Simulation summary

[r2SCAN+rVV10] diamond(001)-2×1, otherwise covered with H, reaction SiH2(g) → SiH2* (addition to dangling bonds; the Si atom bridges the two sites) at the two atoms of one dimer (bare C and bare C), surface cell area 1.01 nm²: r(Si-C) of the shorter of the two newly formed bonds in the final state = 1.85 Å, bond length d_Si–C in the reaction product (longer of two new bonds) = 1.85 Å